Computed values

With LDA, we obtain for Pb3SnSe2S2 in Pmm2 (1 + 1 superlattice) (remark: doubtful: it includes the strain energy of another functional's geometry) a ΔH_f of -0.50 eV atom⁻¹.